Calculated properties

Ca2I6Pb (No. 12)
functional: LDA
V/N: 38.3 Å3/atom

F6NO2Ru (No. 65), pressurized to 1.5 GPa
functional: r2SCAN+D3(BJ)
V/N: 12.1 Å3/atom

N4TeZn3 (No. 121)
functional: LDA
V/N: 12.3 Å3/atom

AuPt5 (No. 123), +1.2% equibiaxial strain in (001)
functional: SevenNet-0 (machine-learned potential)
V/N: 16.1 Å3/atom